First-principles data

At the MS-PBEl level, the (010) facet of Ba₂SbSnP (space group P2₁/m) (slab thickness = 9.2 Å) shows an EA of 2.4 eV.
At the HSEsol level, the (11-20) facet of SrMg₂F₆ (space group P-31m) (slab thickness = 10.5 Å) shows an EA of 1.8 eV.
According to r²SCAN, the (11-20) facet of Cd₃ZnS₄ (space group R3m) (slab thickness = 4.0 Å) has an EA of 3.6 eV.
At the r2SCAN+SOC level, the (11-20) facet of HfTe (space group P-6m2) (slab thickness = 7.4 Å) shows an EA of 3.6 eV.
According to r2SCAN+rVV10, the (101) facet of Ruddlesden-Popper Sr₃Fe₂O₆ (slab thickness = 3.7 Å) (remark: not the ground state) has an EA of 2.8 eV.
According to r²SCAN, the (100) facet of niobium oxide arsenate (space group P4/n) (slab thickness = 13.2 Å) has an EA of 5.4 eV.
According to HSE12s, the (11-20) facet of RbNbCl₆ (space group R-3m) (slab thickness = 19.2 Å) has an EA of 5.1 eV.
According to HSE, the (001) facet of Cd₄HgO₅ (space group I4/m) (slab thickness = 7.1 Å) (remark: doubtful) has an EA of 4.9 eV.
According to GGA-PBEsol, a neutral gallium vacancy in a sheet of RhGaSe₃ (20 atoms per supercell) has an EA of 5.4 eV.
According to LDA, a sheet of Mn2NiO8 (space group P-3) (2 layers) has an EA of 7.4 eV.
According to mBEEF, the (010) facet of Rb₂CaZn₂S₄ (space group C2/m) (slab thickness = 7.9 Å) has an EA of 2.6 eV.
At the GGA-PBEsol level, zinc replacing arsenic (site 2 of 2) in a sheet of As₂S₂Se (substitution level 1/8) shows an EA of 5.5 eV.
According to r²SCAN, the (11-20) facet of Cd₂HgSe₂Te (space group P3m1) (slab thickness = 8.8 Å) has an EA of 4.2 eV.
At the revTPSS level, the (11-20) facet of Pb₄SnSSe₄ (space group R3m) (slab thickness = 4.3 Å) shows an EA of 3.1 eV.
According to PBE0@PBE, a sheet of Ge2SSe (space group Pmc21) (3 layers) (remark: doubtful) has an EA of 3.0 eV.
According to AM05, the (11-20) facet of HgIn₄As₄Se (space group R3m) (slab thickness = 4.3 Å) has an EA of 3.4 eV.
At the r²SCAN level, the (010) facet of NaO₂Cl (space group C2/c) (slab thickness = 12.9 Å) shows an EA of 1.7 eV.
According to HSE, the (010) surface of K2Li2ThS4 (space group C2/m) (6.2 Å film) has an EA of 1.3 eV.
According to PBEsol+D3(BJ), a 2D sheet of Sn₄GeS₅Se₅ (space group Cm) (layer count 2) (remark: doubtful) has an EA of 5.6 eV.
According to r²SCAN, the (10-10) facet of MgCd₂S₃ (space group P-3m1) (slab thickness = 9.8 Å) has an EA of 4.4 eV.
At the r2SCAN+rVV10 level, the (010) facet of Ga₂NP (space group Cm) (slab thickness = 8.8 Å) shows an EA of 4.2 eV.
According to HSE, the (110) surface of Sr4CaTe5 (space group I4/mmm) (9.8 Å film) has an EA of 2.3 eV.
According to r2SCAN+D4, a 2D sheet of silver tricyanomethanide (space group Ima2) (thickness 1 layer) has an EA of 2.2 eV.
At the sX-LDA level, the (010) facet of Fr₄RbBr₅ (space group Immm) (slab thickness = 7.3 Å) shows an EA of 1.7 eV.